Simulation summary

1. In3GaAs2Sb2 (Cm), (010) surface, 6.6 Å film: DFT (PBEsol) CBM depth below vacuum 4.59 eV
2. TaOs₂Al (Fm-3m), point defect Zn_Al, 1 of 8 replaced: DFT (PBE) (remark: doubtful: it includes the strain energy of another functional's geometry) ΔE_sub 1.54 eV
3. GeSi₃ (R3m): DFT (PBEsol) volume per atom 20.6 Å³/atom
4. Ag₆LiInS₄ (I222): DFT (PBEsol) (remark: doubtful: the cell and its end members may not have kept one structure) E_mix (ref. Ag₃LiS₂ and Ag₃InS₂, both Ibam) -15.36 meV/atom
5. EuAl₄ (I4/mmm): DFT-LDA largest local spin magnetic moment μ_spin 6.721 μ_B
6. FeNiSe₂ (P-3m1): DFT (PBE) volume per atom 15.2 Å³/atom
7. Ge₅Si₉ (C2), point defect Mg_Si (site 4 of 5), doped with 5.56% magnesium: DFT (PBE) a-axis lattice constant 12.48 angstrom, unit cell dimension b 5.632 angstrom, length of lattice vector c 8.856 angstrom, ⟨d⟩ from the doped site to its 4 NNs 2.586 angstrom, volume change per atom 1.810 %
8. alpha-quartz silica (P3₂21), (0001) facet, 12.7 Å thick: HSE06@PBE ionization potential (IP) 9.75 eV; vs experimental value: SiO2 (amorphous): ionisation energy 9.4 eV
9. HfSnSO₃ (Cm): DFT (PBE) ΔE_f -2.02 eV atom⁻¹
10. C40 tantalum disilicide (P6₂22), (0001) facet, 6.6 Å thick: PET-OMAD-S (machine-learned potential) E_surf 2.28 J/m^2
11. CuPt-ordered InGaP₂, (11-20) facet, 6.0 Å thick: PBEsol+D3(BJ) CBM depth below vacuum 4.87 eV
12. BaZrTe₆ (Amm2): PBE+D3(BJ) (remark: doubtful) electronic DOS in a window of about ±0.2 eV centered on the Fermi energy 0.365 states/eV per atom
13. NiCuAl2 (P4/mmm), (110) surface, 4.1 Å film: DFT (PBEsol) (remark: doubtful: it includes the strain energy of another functional's geometry) E_surf 1.54 J/m^2
14. titanium dioxide (P6₂22): MACE-MPA-0 (machine-learned potential) ΔE_f -3.17 eV atom⁻¹; vs experimental value: TiO2 (phase not stated): formation enthalpy -944.7 kJ/mol (298 K)
15. LaAgF₄ (R-3m), (11-20) facet, 4.1 Å thick: PBEsol+D3(BJ) ionization potential (IP) 6.69 eV
16. SrH₄O₃ (Pmc2₁): revPBE+D3(BJ) (remark: doubtful) hole effective mass (harmonic mean over directions) 3.118 m0
17. BiSbSe₂Te (P2/m): PBEsol+D3(BJ) hole effective mass (harmonic mean over directions) 0.116 m0
18. chromium tetraboride (Immm): r2SCAN+rVV10 electronic DOS in a window of about ±0.2 eV centered on the Fermi energy 0.097 states/eV per atom
19. Fe2SeTe (P4/nmm), sheet, 1 layer: PBE+D3(BJ) ΔE_f -0.04 eV atom⁻¹
20. NiAl₅ (C2/m), (001) biaxial strain ε = +4.5% (a {111} plane of the underlying cubic structure): DFT (r2SCAN) electronic DOS in a window of about ±0.4 eV centered on the Fermi energy 0.393 states/eV per atom
21. Na₃AgGe₂S₆ (P1): r2SCAN0 calculated VBM–CBM gap 3.63 eV
22. Y2Te2S, neutral Y vacancy in a sheet, 35-atom cell: DFT (PBE) (remark: doubtful) workfunction 5.62 eV
23. Al₃GaO₆ (R-3), point defect Va_Al⁰ (site 1 of 2), 40-atom host supercell: r2SCAN+rVV10 total spin moment m_s of the cell 3 μ_B, largest local spin magnetic moment μ_spin 0.296 μ_B
24. MgSn₂PbO₄ (I4mm): SevenNet-l3i5+D3(BJ) (machine-learned potential) volume per atom 18.1 Å³/atom
25. vacancy-ordered double perovskite Cs₂PdI₆, point defect Va_Cs⁰, 36-atom host supercell: DFT (PBEsol) average nearest-neighbor outward relaxation at the defect site -0.018 angstrom, max. displacement of host atoms 0.018 angstrom
26. ilmenite NaSbO3 (R-3), (11-20) surface, 8.0 Å film: DFT (PBEsol) calculated VBM–CBM gap 1.91 eV; vs experimental value: bulk NaSbO3 (ilmenite, R-3): band gap 3.6 eV
27. CaF2-type nickel disilicide, (110) facet, 5.8 Å thick: revPBE (remark: doubtful: it includes the strain energy of another functional's geometry) E_surf 1.23 J/m^2
28. RuCuAl₄ (I422): PET-OMat-S (machine-learned potential) G_VRH 30.23 GPa, polycrystalline Young's modulus (Hill) 80.03 GPa, C11 113.1 GPa, C12 105.4 GPa, C13 24.70 GPa, C33 149.3 GPa
29. TiHfCN (P4/mmm): DFT (PBEsol) ΔE_f -1.44 eV atom⁻¹
30. W2MoSi6 (C222), neutral Si-on-W antisite, 36-atom cell, from the pure elements: DFT (PBE) (remark: doubtful: it includes the strain energy of another functional's geometry) E_f 4.33 eV
31. HfWO4 (Cmmm), (010) surface, 13.9 Å film: r2SCAN+rVV10 electronic DOS in a window of about ±0.2 eV centered on the Fermi energy 0.585 states/eV per atom
32. NbSi₃C₄ (P3m1): DFT (PBE) electronic DOS in a window of about ±0.4 eV centered on the Fermi energy 0.258 states/eV per atom